Simulation summary

* Ca3In2O6 (I4/mmm): PBEsol (remark: without LO-TO splitting) top optical phonon 679 cm-1
* YbPd2Si2 (I4/mmm): r²SCAN computed band gap 0.00 eV; vs experiment: band gap 0 eV (ThCr2Si2 type, a metal, no gap)
* RhAu (I4_1/amd): PBEsol volume 15.3 Å³/atom
* ordered Hf0.5Zr0.5TaGe (I4mm), -1% [110] uniaxial strain: r²SCAN mean transverse strain 0.146 %